Computed values

[PET-MAD-S 1.6 (machine-learned potential)] cubic TlPdF3 [Pm-3m, #221], neutral F vacancy defect (v_F), 40-atom cell, from the pure elements: formation energy = 3.12 eV
[r²SCAN] cubic NbCoGe [F-43m, #216], neutral Co self-interstitial (Co_i), 48-atom cell, from the pure elements: formation energy = 1.52 eV
[r2SCANh] MgMn2Cl6 [C2/m], neutral Cl vacancy (next to 2 Mg and 1 Mn), 36-atom cell (remark: not the ground state): highest spin magnetic moment among all atomic sites = 4.599 μB
[r²SCAN] trigonal AlSCl [P3m1, #156], 2D form, 1 layer: theoretical bandgap = 4.08 eV
[SCAN] cubic NaPbIrH6 [F-43m, #216], (110)-oriented surface, 10.4 Å film: theoretical bandgap = 2.41 eV
[HSE] cubic Mg3HgS4 [P-43m, #215], Na on the Mg site (Na_Mg), 1 in 12: theoretical widest band gap in the vicinity of the Fermi level = 2.816 eV, theoretical HOMO-LUMO energy gap ΔEHL = 0.000 eV
[r2SCAN0] AgCd3PS6 [Cc], neutral Ag-on-P antisite, 44-atom cell: theoretical widest band gap in the vicinity of the Fermi level = 2.076 eV, theoretical HOMO-LUMO energy gap ΔEHL = 1.168 eV
[HSE] cubic Fr4ClBr3 [Pm-3m, #221], Te on the Br site (Te_Br), 1 in 12: lattice parameter a = 7.470 angstrom, mean dopant–neighbour distance over the 6 closest atoms = 3.847 angstrom, relative variation of the volume per atom = 1.579 %
[r²SCAN] monoclinic NbCrTe5 [P2_1/m, #11], (010)-oriented surface, 7.6 Å film: highest spin magnetic moment among all atomic sites = 3.307 μB
[BLYP] tetragonal TiIr2Ga [I4/mmm, #139] (remark: doubtful: it includes the strain energy of another functional's geometry): heat of formation = -0.70 eV/atom
[SevenNet-0 (machine-learned potential)] tetragonal Rh2NiAl3 [P4/mmm, #123]: bulk modulus K = 177 GPa
[SOGGA] RbNiInCl6 [P312], (11-20) surface, 6.3 Å film: valence band maximum below the vacuum level = 6.31 eV
[HSE] orthorhombic MgPd3O6 [Cmmm, #65]: theoretical widest band gap in the vicinity of the Fermi level = 1.320 eV, theoretical HOMO-LUMO energy gap ΔEHL = 1.320 eV
[r2SCAN+SOC] L12 Ni3Ge: mean density of states in a window of roughly ±0.4 eV centred on EF = 0.646 states/eV per atom
[r2SCAN+D3(BJ)-ATM] trigonal Nb2W2S7Te [P3m1, #156], Sb on the W site (Sb_W) (site 2 of 2), 1 in 6: substitutional energy = 4.25 eV
[rVV10] NiV2Se6 [C2/m], sheet, 1 layer: WF = 5.26 eV